DFT results

We ran PBEsol on O at the N position (O<sub>N</sub>) (site 2 of 4) in Mo<sub>3</sub>WTa<sub>2</sub>N<sub>4</sub> [P4mm] (1 out of 16) and found that its density of states within about 0.4 eV of the Fermi energy is 0.323 states/eV per atom. When the neutral In vacancy (V<sub>In</sub>) (site 2 of 2) in In<sub>3</sub>Pd<sub>12</sub>Sb [P4/mmm] (32 atoms per supercell) is calculated with PBEsol, the density of states within about 0.4 eV of the Fermi energy is 0.748 states/eV per atom. When Cu<sub>2</sub>GeSTe<sub>2</sub> [Cm] is calculated with HSE12s, the density of states within about 0.4 eV of the Fermi energy is 0.191 states/eV per atom. We ran PBEsol on a neutral Au-on-Pt antisite defect (Au<sub>Pt</sub>) (next to 2 Au and 10 Pt) in AuPt<sub>3</sub> [Pmmm] (32 atoms per supercell) and found that its density of states within about 0.4 eV of the Fermi energy is 1.180 states/eV per atom. We ran r2SCAN+rVV10 on Sb substituting for Mo (site 3 of 3) in TiMo3S5Se3 [Cm] (1 in 6) and found that its density of states within about 0.4 eV of the Fermi energy is 0.281 states/eV per atom. When Al at the Cr position (Al<sub>Cr</sub>) in AlB2-type chromium diboride (12.5% Al doping) is calculated with revTPSS, the density of states within about 0.4 eV of the Fermi energy is 0.448 states/eV per atom, the spin polarization near the Fermi level is 35.76 %, the total magnetization of the cell is 10.93 μ_B and the maximum atom-resolved spin moment is 1.697 μ_B. We ran r2SCAN+SOC on Zn substituting for Mg in Mg2Hf2Ti [I4/mmm] (1 in 10) and found that its density of states within about 0.4 eV of the Fermi energy is 0.728 states/eV per atom. When Ga at the Si position (Ga<sub>Si</sub>) (site 9 of 11) in Ge<sub>4</sub>Si<sub>11</sub>C [Pm] (1 out of 22) is calculated with TM, the density of states within about 0.4 eV of the Fermi energy is 0.139 states/eV per atom. When cobalt aluminide (CoAl) [P2<sub>1</sub>3] is calculated with LDA (VWN), the density of states within about 0.4 eV of the Fermi energy is 0.948 states/eV per atom. We ran LDA on Bi at the Se position (Bi<sub>Se</sub>) (site 5 of 5) in Pt<sub>5</sub>S<sub>3</sub>Se<sub>5</sub>Te<sub>2</sub> [P3m1] (20% Bi doping) and found that its density of states within about 0.4 eV of the Fermi energy is 0.312 states/eV per atom. When Al<sub>2</sub>Hg<sub>2</sub>MgSr [C2/m] is calculated with PBEsol, the density of states within about 0.4 eV of the Fermi energy is 0.394 states/eV per atom. We ran r2SCAN on a neutral Fe-on-Ge antisite (next to 6 Fe) in Fe5CoGe6 [P2/m] (24-atom cell) and found that its density of states within about 0.4 eV of the Fermi energy is 0.617 states/eV per atom, its spin polarization near the Fermi level is -21.90 %, its total magnetization of the cell is 27.55 μ_B and its maximum atom-resolved spin moment is 3.155 μ_B. When Ga substituting for Sn (site 5 of 7) in Ni6Sn7Bi [Pm] (1 in 14) is calculated with TM, the density of states within about 0.4 eV of the Fermi energy is 0.452 states/eV per atom. We ran LDA on InHf<sub>6</sub>N [R-3] and found that its density of states within about 0.4 eV of the Fermi energy is 0.831 states/eV per atom. We ran PBEsol on B at the N position (B<sub>N</sub>) in delta-tungsten mononitride (3.7% B doping) and found that its density of states within about 0.4 eV of the Fermi energy is 0.471 states/eV per atom. When Ag at the Al position (Ag<sub>Al</sub>) (site 2 of 3) in orthorhombic Al<sub>6</sub>Mn (1 out of 24) is calculated with PBEsol, the density of states within about 0.4 eV of the Fermi energy is 0.407 states/eV per atom.